Simulation summary

When Cd on the Ag site (site 3 of 4) in Ag4Zn8Ga [Pmm2] (25% Cd substitution) is calculated with r²SCAN, the a is 2.841 Å, the lattice constant b is 4.355 Å, the c-axis length is 16.98 Å, the average distance from the dopant site to its 12 nearest neighbors is 2.846 Å and the relative change in volume per atom is 2.344 %.